Computed values

We ran PBEsol ΔSCF on r2SCAN+rVV10 geometries on a Zn atom (in C2H5Zn; bonded to C, and to O of the surface) of the adsorbed product of the step O-H* + ZnEt2 → O-ZnEt* + C2H6 on β-Si3N4(0001) with 6.0 OH and 6.0 NH per nm² (coverage 0.67 per nm²) (remark: not checked against measurements; the surface is metastable, as it has a lower form; the product may have lower forms) and found that its Zn 2p3/2 BE shift referenced to Zn bonded to 2 C in the free diethylzinc molecule is 0.07 eV. We ran harmonic transition-state theory on RPBE//rev-vdW-DF2 on *CH₃CH₂I → *C₂H₅ + *I on N(CH₃)₂*-precovered Mo(110), 4.5 N(CH₃)₂* nm⁻² (1.12 nm² cell) (remark: the layer rearranges into a higher form than its reference, and a lower one may exist; the barrier may be too low, as DFT didn't follow the whole path; any barrier to entering the layer is left out) and found that its log10 of the reactive sticking coefficient at 300 °C, neglecting site blocking by the layer is -9.2. We ran r2SCAN+rVV10 on HfO₂ in the monoclinic P21/c phase, Al substituting on 3.12% of cation sites and H on 1.56% of anion sites (stress-free, one quasi-random Hf31AlO63H cell) (remark: not checked against measurements) and found that its ΔE relative to the polar Pca2_1 phase is -38.0 meV per formula unit. When carbon replacing oxygen next to tungsten replacing hafnium in ordered Hf₀.₅Zr₀.₅O₂ [Pc, #7] (polar orthorhombic phase, Hf and Zr in alternate (001) planes, charge -1, spin 1/2, on the O site with 1 Hf and 2 Zr at a mean 2.11 Å, about C1 symmetry, nucleus: Zr with 6 O at 2.05 to 2.25 Å and 1 C at 2.22 Å, 3.17 Å from the atom with the most spin) is calculated with HSE (remark: hardly checked against measurements for such a metal; the isotropic part lacks core polarization), the ⁹¹Zr anisotropic hyperfine coupling constant b (A∥ = a + 2b) is 1.13 MHz. When the product complex of the gas-phase protolysis Ir(Me-amd)(CO)2 + HCl → IrCl(CO)2 + HMe-amd (singlet; HMe-amd: N,N'-dimethylacetamidine, Me-amd: N,N'-dimethylacetamidinate) is calculated with ωB97X-D3(BJ), the ΔS(298 K, 1 bar) relative to separated reactants is -140.5 J/(mol K) and the Hirshfeld charge of the first reactant fragment is 0.21 e. When an In atom (bonded to 6 O; 3.91 Å from the defect) at an O vacancy (charge 0; the missing O was bonded to 1 In, 1 Ga and 1 Zn; nearest metals Ga at 1.7 Å, Zn at 1.9 Å, In at 2.4 Å, Zn at 3.0 Å and Zn at 3.5 Å) in amorphous In-Ga-Zn oxide (In:Ga:Zn = 4:2:3) is calculated with HSE06 on r2SCAN geometries (remark: such values missed their lab check, which had only other elements; a learned potential made the glass; the sign means little, as η is near 1), the ¹¹⁵In NQCC (C_Q) is 118 MHz. We ran r²SCAN on one additional B atom incorporated in an amorphous WSi₂ matrix (in one cell, at the highest saddle of the easiest endless path, with nearby atoms Si 1.96, W 2.08, W 2.13, W 2.18 Å away, without zero-point energy) (remark: not checked against measurements; for H in metallic glasses such barriers are mostly above the measured ones; a learned potential made the glass) and found that its Q_perm per atom, from α-rhombohedral B is 2.17 eV. When the band of the antisymmetric Si-C stretch of CH3 bonded to Si (mixed with the rock of CH3 bonded to Si; skeletal bend at Si bonded to two C, N and O; one mode per cell) at the reacting site after the step O-H* + SiMe3(NC4H8) → O-SiMe2(NC4H8)* + CH4 on (101)-oriented alpha-cristobalite SiO₂ with 4.9 Q3 Si-OH surface sites per nm² (1.6 nm² cell) is calculated with GGA-PBEsol (remark: such values missed their lab check in r2SCAN+rVV10; the product may have lower forms), the harmonic vibrational wavenumber ν̃ is 790 1/cm. When a surface Ge atom (bonded to 3 Ge, and to C of the adsorbate; 0.4 Å below the adsorbate-free surface's top heavy atom; one of 2 alike) beside the adsorbed product of the step InMe2* → InMe* + Me* (earlier: InMe3 dissociates at its bond to Me) on bare Ge(100), with buckled dimers (p(2×2)) (coverage 0.78 per nm²) is calculated with PBEsol ΔSCF on r2SCAN+rVV10 geometries (remark: its lab check passed, but had no case like this; a 3p hole stands in for the 3d one; the product may have lower forms), the Ge 3d5/2 binding energy (referenced to the vacuum level of the adsorbate-free surface, calibrated to one measured line) is 33.80 eV and the ΔBE(Ge 3d5/2) vs. the substrate peak is -0.02 eV. When a surface O atom (bonded to Zr, and to Zr of the adsorbate; accepting an H bond from O; 0.3 Å above the adsorbate-free surface's top heavy atom) beside the adsorbed product of the step O-Zr(C5H5)(NMe2)2* + O3 → O-Zr(C5H5)(NMe2)(NMeCH2-OOOH)* (earlier: ZrCp(NMe2)3 binds at O-H and loses NMe2 as HNMe2) on hydroxylated monoclinic ZrO2(-111), with 4.5 bridging OH per nm² (coverage 0.75 per nm²) is calculated with PBEsol ΔSCF on r2SCAN+rVV10 geometries (remark: its lab check passed, but had no case like this; the product may have lower forms), the O 1s binding energy (referenced to the vacuum level of the adsorbate-free surface, calibrated to one measured line) is 534.36 eV and the ΔBE(O 1s) vs. the substrate peak is -0.47 eV. We ran RPBE on rescaled r2SCAN geometries on interstitial He in RuO2 [P42/mnm] (under 1 bar of He, if no compound forms) (remark: not checked against measurements; run without spin, though r2SCAN would give the crystal moments) and found that its common logarithm of the equilibrium He-to-host atom ratio in solid solution at 100 °C is -38.5, its common logarithm of the equilibrium He-to-host atom ratio in solid solution at 400 °C is -24.2 and its common logarithm of the equilibrium He-to-host atom ratio in solid solution at 800 °C is -17.6. We ran DD-RSH-CAM on Pt on Al's site in GaAl3P4 [P-43m] (an ordered alloy) (remark: spin-orbit coupling matters here, and is left out; less sure for a partly filled d or f shell; a charge may not be stable) and found that its (+2/+1) double donor level above the valence band is 0.10 eV and its (+2/+1) double donor level below the conduction band is 2.36 eV. When the reaction Ta(NH3)(Cp)* → Ta(NH2)(Cp)* + H* on N-terminated ε-TaN(10-11) is calculated with RPBE//rev-vdW-DF2 (remark: this method puts whole depositions too far uphill), the reaction energy E_rxn, non-interacting separate adsorbates is -1.68 eV. We ran LDA on polar orthorhombic (Pca21) ZrO2 with Al on 12.5% of the cation sites and compensating vacancies on 3.12% of the O sites, with the dopants clustered on neighbouring sites (stress-free, Zr28Al4O62 cell) (remark: not checked against measurements) and found that its mean high-frequency relative permittivity is 5.25. We ran HISS + transition-state theory with a kT/h prefactor on an O vacancy close to the interface between Al₂O₃ and 4H-SiC(0001) (3.4 Å into the amorphous Al2O3 from interface 1, the Si face, (0001), of 4H-SiC against Al2O3, total charge +1, reaction: H in the O vacancy → the vacancy + H on a nearby anion) (remark: one path at one site in one model; may include a change elsewhere in the stack; more than one step, with one saddle converged; the products have a lower arrangement; not checked against measurements) and found that its log10 of the reverse-reaction rate per second with zero-point vibrational energy correction, 125 °C is -3.5 and its log10 of the reverse-reaction rate per second with zero-point vibrational energy correction, 400 °C is 3.5. We ran PBE0-D3(BJ)//ωB97X-D3(BJ) on Sc(N(CH₃)₂)3 + Si₂H₆ → Sc(N(CH₃)₂)2(SiH₃) + SiH₃N(CH₃)₂ (silylation, gas phase) (remark: not checked against measurements) and found that its singlet TS enthalpy at 298 K with respect to the isolated reactants (step 1 of 2) is -30.0 kJ/mol.